First-principles data

compound, symmetry, system, method, remark, theoretical electronic band gap [eV]
Au3In2Bi, Cmcm, -, DFT (LDA), -, 0.00
Nb2Ti4CN5, "C2/m, #12", -, hybrid DFT (HSE06), -, 0.00
PtK2Sb2(100) surface, "Cmcm, #63", 13.8-Å-thick slab, DFT-PBEsol, "doubtful: the cells may differ in a second way, such as a distortion that only some of them made, so their differences needn't come from the stated change", 0.28
CuZn2P2O8, P-1, -, DFT-PBEsol, -, 0.76
Rh3MgCa2(10-10) surface, "P63/mmc, #194", 9.5-Å-thick slab, hybrid DFT (HSE06), -, 0.00
Ga4Zn2Ag5(110) surface, "C2/m, #12", 9.0-Å-thick slab, hybrid DFT (HSE06), -, 0.00
AgCaSr(001) surface, "C2/m, #12", 21.7-Å-thick slab, hybrid DFT (HSE06), -, 0.00
Nb6Ni7, R-3m, -, vdW-DF2, -, 0.00
YGeS(101) surface, "P4/nmm, #129", 17.2-Å-thick slab, mBEEF, -, 0.00
SnZrO4, "I41md, #109", -, hybrid DFT (HSE06), -, 4.11
AlTi4(100) surface, "Imma, #74", 6.6-Å-thick slab, rev-vdW-DF2, -, 0.00
ZnPdBaSb2(110) surface, "P4/nmm, #129", 4.8-Å-thick slab, hybrid DFT (HSE06), -, 0.00
RhZn8, I4/mmm, "(100) surface, 8.2 Å film", r²SCAN-L, -, 0.00
GaInS2, "I4/mcm, #140", -, hybrid DFT (HSE06), -, 0.00
PdHo2BaO5, "P4/mbm, #127", -, mTASK, -, 2.25
AlMgCa(10-10) surface, "P-62m, #189", 20.3-Å-thick slab, DFT-PBEsol, -, 0.00
Sr3Al2Ge4, C2/m, "(110) surface, 3.9 Å film", HSE12, -, 0.73
BaO3, "Aea2, #41", -, HSEsol+SOC, -, 4.18
GaAg2Sr2(100) surface, "C2/c, #15", 20.0-Å-thick slab, hybrid DFT (HSE06), -, 0.00
Sr2Sb, I4/mmm, "(100) surface, 12.4 Å film", hybrid DFT (HSE06), -, 0.00
HgCdZn3SeTe4, "Pm, #6", -, hybrid DFT (HSE06), -, 0.83
Cu2SiSe4, I-42m, "(101) surface, 14.2 Å film", hybrid DFT (HSE06), -, 0.00
Pb4BaTeS4, "Imm2, #44", -, DFT-PBEsol, -, 0.53
Li3NaC4N4, "Pm, #6", -, hybrid DFT (HSE06), -, 7.27
Zn2YGe2(001) surface, "Cmcm, #63", 6.0-Å-thick slab, HISS, -, 0.00
Sn2InY2(100) surface, "P4/mbm, #127", 7.7-Å-thick slab, HISS, -, 0.00
CuSr2AsO, "P21/m, #11", -, hybrid DFT (HSE06), -, 1.43
BiLaO4, "I41/a, #88", -, r²SCAN0, -, 3.91
CdGeN2, Pna21, "(010) surface, 13.7 Å film", hybrid DFT (HSE06), -, 2.14
Al2B4N5P, "R3, #146", "two-dimensional structure, 1-layer-thick film", evGW0@r²SCAN, -, 4.11
VNaCs2O4, "P21/m, #11", -, HSE03+SOC, -, 5.31
Ti3Ni2Al, P4/mmm, -, hybrid DFT (HSE06), -, 0.00